Simulation summary

| compound | space group | case | functional | result | measured |
|---|---|---|---|---|---|
| CdTe | P63/mmc | - | r2SCAN+rVV10 | density 7.13 g/cm³; cohesive energy 2.29 eV/atom; states at Fermi level 0.192 per eV per atom | CdTe (F-43m): density = 5.854 g/cm³ (single crystal, 293 K), cohesive energy = 2.06 eV per atom (heats of formation) |
| LiMnVF6 | P-31c, No. 163 | - | GGA-PBE | density 3.55 g/cm³; energy above competing phases 3 meV/atom; cohesive energy 4.69 eV/atom | LiMnVF6 (trigonal, LiMnGaF6 type, P321): density = 3.705 g/cm³ (X-ray density) |
| Na2B2S5 | Cmcm | - | GGA-PBE | density 1.59 g/cm³; energy above competing phases -21 meV/atom; cohesive energy 4.04 eV/atom | - |
| CsRbTe | F-43m, No. 216 | - | GGA-PBE | density 3.35 g/cm³; energy above competing phases 8 meV/atom; cohesive energy 2.32 eV/atom | - |
| Pd3SeS3Cl2 | Cm, No. 8 | - | r²SCAN | density 4.71 g/cm³; energy above competing phases 27 meV/atom; cohesive energy 3.36 eV/atom | - |
| CoBeB | P-62m, No. 189 | - | r²SCAN | density 5.82 g/cm³; states at Fermi level 0.32 per eV per atom | - |
| OH2BrCl3 | Cm, No. 8 | - | vdW-DF2 | density 2.15 g/cm³ | - |
| CuHf2N2 | I4/mmm, No. 139 | spin polarisation off | r²SCAN | density 12.40 g/cm³; cohesive energy 6.61 eV/atom; states at Fermi level 0.228 per eV per atom | - |
| NbPtGe | Pnma, No. 62 | - | GGA-PBE | density 12.25 g/cm³; energy above competing phases -3 meV/atom; cohesive energy 5.96 eV/atom; states at Fermi level 0.61 per eV per atom | - |
| LiSn2As2 | R-3m | - | r²SCAN | density 5.47 g/cm³; energy above competing phases -22 meV/atom; cohesive energy 3.06 eV/atom; states at Fermi level 0.24 per eV per atom | - |
| BaCa2Sb2 | I4/mmm | - | r2SCAN+rVV10 | density 4.18 g/cm³; energy above competing phases 155 meV/atom; cohesive energy 3.58 eV/atom | - |
| Ce2PdN2H2 | I4/mmm | - | r²SCAN | density 7.24 g/cm³; cohesive energy 4.83 eV/atom; states at Fermi level 0.25 per eV per atom | - |
| BeB2O4 | Ibam, No. 72 | - | r2SCAN+rVV10 | density 2.33 g/cm³; cohesive energy 6.66 eV/atom | - |
| NaCu2InI6 | C2 | - | r2SCAN+rVV10 | density 5.07 g/cm³; energy above competing phases 30 meV/atom; cohesive energy 2.65 eV/atom | - |
| MgHSI | P63mc, No. 186 | - | r2SCAN+rVV10 | density 3.37 g/cm³; cohesive energy 3.11 eV/atom | - |
| CuMg2NiO4 | P2/m, No. 10 | - | r2SCAN+U | density 5.20 g/cm³; energy above competing phases 64 meV/atom | - |